| formula | symmetry | case | theory | nearest-neighbour Ni–Sb distance, charge state +1 [angstrom] |
|---|---|---|---|---|
| zinc-blende InSb | F-43m | interstitial Ni | r2SCAN+rVV10 | 2.61 |